DFT results

According to DFT (r2SCAN), Mg8B5N10I (space group Imma) (at 600 K) has a 50% thermal conductivity accumulation frequency of 85 cm⁻¹ and a 90% thermal conductivity accumulation frequency of 277 cm⁻¹.